Relaxed structures from a DFT study of an O vacancy near the interface of amorphous Al2O3 on amorphous SiO2

They can include metastable forms and reference structures, such as a clean host or a free molecule. Learned potentials proposed many of the starting structures, and made any amorphous part.

A reaction's end (Al52FHO147Si35), relaxed in HSE06:
236
Lattice="11 0 0 0 11 0 0 0 24.3453" pbc="T T T"
Al 5.358 1.008 0.122
Al 2.394 8.416 0.06
Al 2.499 2.905 0.156
O 2.887 6.331 0.218
Si 7.121 7.398 0.268
O 1.049 1.945 0.392
Si 8.885 5.129 0.417
O 4.202 8.693 0.403
O 4.073 2.155 0.521
Al 5.994 4.806 0.596
O 2.406 10.289 0.621
Al 0.906 0.209 0.785
Al 10.507 2.783 0.86
O 9.445 1.511 1.215
O 7.64 4.339 1.161
O 6.058 6.53 1.194
Al 9.846 7.747 1.23
O 8.085 8.284 1.27
O 9.562 6.014 1.634
Al 3.855 10.011 1.631
O 5.152 0.204 1.741
O 1.858 7.986 1.701
O 2.638 3.69 1.783
Al 2.385 6.308 1.943
O 5.435 4.091 2.088
Al 4.168 2.936 2.192
O 10.919 3.537 2.402
O 0.631 10.847 2.526
Al 8.507 1.249 2.595
O 10.514 8.511 2.604
Al 7.408 9.08 2.844
O 7.491 10.823 2.803
Al 5.43 6.764 2.928
Al 1.257 9.173 2.883
Al 7.127 4.099 3.006
Al 10.317 5.133 2.995
O 1.191 5.526 2.96
O 5.803 8.449 2.97
O 7.085 2.259 3.112
Al 1.515 3.678 3.203
O 3.684 6.426 3.193
O 3.076 9.86 3.194
Al 5.924 0.856 3.272
O 4.409 1.981 3.645
O 8.754 4.374 3.692
Al 0.32 0.861 3.933
O 1.646 1.992 3.91
O 6.36 5.598 3.936
O 9.601 1.341 3.987
O 8.386 8.38 4.099
O 10.16 6.254 4.327
Al 10.19 7.981 4.335
O 2.759 4.058 4.444
O 0.97 8.538 4.522
Al 3.86 10.277 4.701
O 5.542 10.828 4.69
Al 3.024 5.745 4.782
Al 3.147 2.329 4.997
Al 9.125 5.178 5.346
Al 9.406 2.369 5.414
O 10.86 3.325 5.411
O 0.242 10.881 5.463
O 2.983 0.524 5.609
O 3.552 8.792 5.628
O 4.399 5.702 5.825
Al 6.215 5.927 5.763
Al 7.886 8.202 5.809
O 7.995 6.376 6.012
Al 1.866 8.317 5.975
O 8.365 3.637 6.06
O 1.988 6.578 6.128
O 7.969 10.027 6.116
Al 6.499 0.018 6.233
O 6.102 7.713 6.172
O 9.831 8.332 6.187
Al 9.687 10.421 6.438
Al 1.585 0.14 6.593
O 6.557 1.653 6.621
O 9.493 1.227 6.737
O 3.517 2.95 6.694
O 10.284 5.472 6.734
Al 4.722 8.504 6.896
Al 10.97 3.921 7.026
O 6.086 4.579 7.02
Al 7.104 3.158 7.153
Al 4.325 4.542 7.265
O 5.586 9.98 7.256
O 1.68 9.503 7.354
Al 9.802 6.904 7.615
O 1.258 1.446 7.704
O 1.538 4.224 7.683
Al 1.829 5.936 7.847
Al 2.503 2.8 8.249
O 10.104 10.474 8.18
Al 10.498 1.305 8.325
O 3.534 5.871 8.329
O 10.118 3.101 8.371
O 0.45 6.957 8.458
O 8.736 8.113 8.508
O 3.986 8.741 8.526
O 8.705 5.696 8.762
O 7.355 3.297 8.953
O 4.24 3.621 8.977
Al 2.418 9.373 9.012
Al 5.685 9.604 8.997
Al 8.905 9.709 9.209
Al 8.976 4.045 9.339
O 7.294 10.393 9.306
Al 7.729 6.996 9.414
O 6.209 7.922 9.636
O 5.025 0.12 9.694
Al 5.825 3.658 9.818
O 1.918 2.709 9.94
O 2.401 10.847 9.967
Al 3.708 5.324 10.116
O 10.811 1.023 10.167
O 1.748 5.441 10.155
Al 0.67 6.864 10.235
O 1.886 8.195 10.296
O 5.613 5.293 10.383
Al 6.641 0.653 10.48
Al 1.551 1.226 10.816
O 9.485 9.863 10.82
O 8.265 1.218 10.901
O 9.783 4.144 10.883
O 5.9 2.416 11.089
O 7.766 6.745 11.146
O 3.996 6.851 11.12
Al 3.99 10.823 11.085
Si 9.622 0.408 11.184
Al 5.847 6.963 11.224
O 10.309 7.246 11.175
Al 1.51 3.943 11.266
Si 2.925 7.968 11.605
O 3.314 4.144 11.669
O 3.693 9.305 11.843
O 5.777 10.923 11.905
O 3.054 0.951 12.074
Si 9.051 7.058 12.142
O 0.924 2.344 12.196
O 7.597 3.975 12.212
Si 9.18 4.273 12.379
Si 6.424 2.98 12.575
O 0.9 4.944 12.585
O 10.152 0.607 12.695
O 1.989 7.368 12.753
O 6.003 7.74 12.811
O 9.256 5.735 13.037
O 8.575 8.226 13.15
Si 10.764 1.977 13.315
O 5.311 3.895 13.306
Si 3.703 4.031 13.262
Si 6.058 0.27 13.446
O 9.723 3.178 13.4
O 6.826 1.701 13.486
Si 1.633 5.977 13.549
Si 3.226 1.1 13.703
Si 7.081 8.39 13.794
O 3.136 2.687 13.985
O 3.064 5.308 14.025
O 6.924 10.047 14.032
O 4.643 0.475 14.172
O 2.143 0.225 14.491
O 0.665 6.406 14.739
O 0.128 1.694 14.848
H 8.105 10.457 14.903
O 7.05 7.873 15.313
F 8.785 10.665 15.535
Si 1.074 0.655 15.635
Si -0.001 6.533 16.187
O 0.381 10.37 16.261
O 9.827 5.439 16.433
O 10.373 8.007 16.411
O 1.82 1.438 16.804
Si 6.993 8.023 16.939
O 1.191 6.325 17.238
Si 10.709 9.323 17.285
O 5.485 7.568 17.358
O 7.808 6.73 17.526
O 8.186 1.166 17.575
O 1.836 3.834 17.705
Si 8.846 5.518 17.733
O 8.194 4.01 17.931
Si 7.942 10.497 17.865
O 3.237 8.462 18
Si 1.915 2.3 18.14
O 9.433 9.915 18.057
Si 1.939 5.342 18.25
O 3.485 5.837 18.255
Si 4.275 7.264 18.346
Si 8.028 2.49 18.546
O 0.697 8.932 18.491
O 3.345 2.002 18.835
O 9.765 6.07 18.957
Si 2.175 9.038 19.063
O 0.793 1.835 19.236
O 6.554 2.226 19.21
O 7.117 10.616 19.286
O 2.504 10.57 19.363
O 1.165 5.346 19.684
O 9.093 2.43 19.789
Si 3.319 0.825 19.944
O 4.739 7.329 19.912
Si 6.336 0.832 20.034
O 4.807 0.384 20.221
Si 10.695 5.775 20.247
O 2.336 8.127 20.392
Si 0.83 1.456 20.831
O 9.777 4.707 21.024
Si 3.657 7.526 21.104
O 2.422 1.354 21.212
Si 9.557 3.148 21.173
O 0.093 0.108 21.306
O 10.955 6.867 21.375
O 6.769 1.057 21.543
O 0.014 2.592 21.628
O 3.375 6.18 21.935
O 4.264 8.615 22.125
O 9.939 9.024 22.127
O 8.435 2.904 22.307
Si 10.993 7.886 22.611
Si 10.2 10.549 22.552
Si 7.727 1.512 22.733
O 8.84 0.362 22.79
O 1.509 8.325 22.955
O 2.483 4.066 23.27
Si 3.427 5.357 23.32
Si 5.053 9.141 23.39
O 5.109 10.709 23.398
O 6.468 8.361 23.536
O 4.954 4.895 23.618
O 7.977 6.204 23.896
O 10.434 7.363 24.035
O 10.908 10.48 23.984
O 6.846 1.754 24.063
O 9.962 4.121 24.218

A reaction's end (Al52FHO147Si35), relaxed in HSE06:
236
Lattice="11 0 0 0 11 0 0 0 24.3453" pbc="T T T"
Al 5.33 1.03 0.093
Al 2.476 2.94 0.148
Al 2.385 8.46 0.062
O 2.869 6.381 0.214
Si 7.125 7.463 0.26
O 4.181 8.766 0.307
O 1.018 1.982 0.372
Si 8.894 5.21 0.437
O 4.049 2.179 0.497
Al 5.985 4.855 0.584
O 2.37 10.34 0.619
Al 0.863 0.248 0.789
Al 10.492 2.842 0.865
O 7.639 4.396 1.135
O 9.414 1.576 1.203
O 6.067 6.579 1.18
Al 9.852 7.81 1.245
O 8.093 8.354 1.256
Al 3.833 10.046 1.606
O 5.141 0.224 1.708
O 9.533 6.093 1.669
O 1.885 8.043 1.714
O 2.629 3.715 1.772
Al 2.381 6.357 1.945
O 5.427 4.125 2.064
Al 4.163 2.962 2.169
O 10.909 3.566 2.42
O 0.617 10.896 2.534
Al 8.494 1.292 2.593
O 10.525 8.56 2.619
Al 7.406 9.121 2.84
O 7.48 10.863 2.795
O 1.184 5.561 2.938
Al 5.431 6.802 2.921
O 5.798 8.488 2.946
Al 1.261 9.225 2.895
Al 7.12 4.135 2.994
Al 10.314 5.175 2.993
O 7.07 2.298 3.1
Al 1.514 3.712 3.196
O 3.686 6.458 3.19
O 3.076 9.904 3.181
Al 5.913 0.885 3.253
O 4.402 2.006 3.621
O 8.746 4.415 3.681
Al 0.311 0.907 3.946
O 1.647 2.026 3.901
O 6.352 5.627 3.924
O 9.585 1.368 3.987
O 8.384 8.399 4.085
O 10.17 6.279 4.337
Al 10.197 8.008 4.34
O 2.759 4.093 4.433
O 0.98 8.568 4.526
Al 3.858 10.305 4.693
O 5.539 10.856 4.678
Al 3.034 5.772 4.785
Al 3.142 2.355 4.984
Al 9.123 5.195 5.343
Al 9.396 2.37 5.434
O 10.861 3.304 5.424
O 0.236 10.91 5.464
O 2.977 0.547 5.6
O 3.558 8.816 5.615
O 4.403 5.726 5.831
Al 6.216 5.947 5.758
Al 7.886 8.22 5.795
O 7.997 6.395 6.007
Al 1.876 8.338 5.977
O 8.364 3.653 6.057
O 1.994 6.599 6.128
O 6.103 7.738 6.145
O 7.966 10.042 6.106
Al 6.498 0.035 6.224
O 9.829 8.353 6.181
Al 9.684 10.428 6.446
Al 1.585 0.154 6.593
O 6.559 1.671 6.604
O 3.514 2.971 6.676
O 10.293 5.476 6.722
O 9.477 1.229 6.754
Al 4.727 8.524 6.883
Al 10.968 3.922 7.03
O 6.09 4.595 7.008
Al 7.1 3.172 7.152
Al 4.331 4.548 7.266
O 5.594 9.996 7.257
O 1.684 9.516 7.353
Al 9.807 6.904 7.61
O 1.259 1.457 7.705
O 1.535 4.231 7.68
Al 1.826 5.941 7.84
Al 2.51 2.81 8.242
O 10.112 10.476 8.185
Al 10.5 1.308 8.335
O 3.524 5.853 8.335
O 10.114 3.104 8.374
O 0.449 6.956 8.461
O 8.762 8.112 8.515
O 3.986 8.735 8.511
O 8.71 5.692 8.739
O 7.345 3.299 8.953
O 4.246 3.595 8.963
Al 2.421 9.371 9.016
Al 5.702 9.586 8.995
Al 8.932 9.701 9.228
Al 8.964 4.045 9.333
O 7.312 10.357 9.333
Al 7.745 6.992 9.402
O 6.208 7.884 9.588
O 5.048 0.084 9.719
Al 5.814 3.62 9.839
O 1.926 2.722 9.93
O 2.419 10.847 9.961
Al 3.693 5.311 10.12
O 10.826 1.022 10.17
O 1.73 5.44 10.175
Al 0.653 6.866 10.245
O 1.869 8.2 10.307
O 5.588 5.26 10.387
Al 6.658 0.606 10.525
Al 1.578 1.232 10.797
O 9.527 9.852 10.835
O 8.285 1.192 10.916
O 9.752 4.148 10.881
O 5.909 2.364 11.1
O 7.76 6.718 11.127
O 3.972 6.853 11.084
Al 4.013 10.803 11.107
Si 9.651 0.398 11.2
Al 5.827 6.931 11.175
O 10.294 7.234 11.2
Al 1.514 3.947 11.276
Si 2.91 7.959 11.615
O 3.32 4.138 11.675
O 3.656 9.304 11.873
O 5.794 10.877 11.944
O 3.083 0.974 12.048
O 0.934 2.36 12.166
O 7.568 3.937 12.228
Si 9.021 7.04 12.153
Si 9.143 4.261 12.374
Si 6.43 2.899 12.601
O 0.913 4.929 12.621
O 10.194 0.609 12.706
O 5.946 7.715 12.728
O 1.992 7.349 12.777
O 9.236 5.714 13.043
O 8.507 8.173 13.181
Si 10.783 2.006 13.287
O 5.306 3.802 13.33
Si 3.708 4.003 13.269
O 9.708 3.169 13.383
Si 6.075 0.183 13.51
O 6.859 1.622 13.502
Si 1.659 5.955 13.579
Si 3.237 1.096 13.68
Si 6.986 8.312 13.787
O 3.095 2.675 13.988
O 3.1 5.294 14.034
O 6.809 9.909 14.123
O 4.639 0.487 14.179
O 2.123 0.199 14.408
O 0.187 1.789 14.821
O 0.734 6.355 14.822
O 6.824 7.53 15.197
Si 1.056 0.645 15.536
O 0.19 10.402 16.021
Si 0.037 6.529 16.246
O 10.434 8.011 16.435
O 9.816 5.517 16.556
F 7.204 10.842 16.708
O 1.816 1.26 16.795
Si 6.536 7.497 16.783
O 5.252 6.572 17.18
Si 10.708 9.402 17.184
H 6.29 8.835 17.308
O 1.142 6.253 17.38
O 7.775 6.836 17.564
O 8.683 1.629 17.72
O 1.466 3.655 17.714
Si 8.189 0.094 17.91
Si 8.862 5.714 17.856
O 3.23 8.077 17.85
O 9.371 10.012 17.856
Si 1.767 2.138 18.122
O 8.192 4.272 18.114
Si 4.136 6.794 18.308
O 0.814 9.164 18.338
Si 1.707 5.114 18.352
O 3.274 5.437 18.491
Si 8.165 2.803 18.721
O 3.211 2.015 18.843
Si 2.319 8.953 18.863
O 2.957 10.41 19.053
O 0.692 1.523 19.191
O 6.636 2.439 19.152
O 9.687 6.239 19.155
O 7.362 10.968 19.308
Si 3.386 0.742 19.832
O 0.946 5.127 19.776
O 4.703 7.127 19.811
Si 6.431 1.094 20.043
O 9.119 2.659 20.013
O 4.922 0.596 20.193
O 2.382 8.156 20.28
Si 10.613 5.795 20.407
Si 0.801 1.354 20.813
Si 3.684 7.521 21.021
O 2.373 1 21.101
O 9.728 4.801 21.325
O 10.82 0.24 21.418
Si 9.739 3.21 21.393
O 0.093 6.895 21.44
O 6.835 1.438 21.538
O 0.284 2.717 21.519
O 3.334 6.25 21.941
O 4.382 8.633 21.968
O 9.937 8.988 22.157
O 8.845 2.666 22.615
Si 10.031 10.511 22.64
Si 0.062 7.932 22.653
Si 7.761 1.485 22.84
O 8.544 0.08 22.88
O 1.56 8.459 22.924
O 2.488 4.106 23.266
Si 3.414 5.41 23.314
Si 5.059 9.187 23.297
O 5.128 10.761 23.308
O 6.468 8.411 23.521
O 4.95 4.965 23.601
O 8.022 6.293 23.894
O 10.79 10.513 24.046
O 6.825 1.803 24.11
O 10.562 7.415 24.1
O 10.023 4.243 24.272
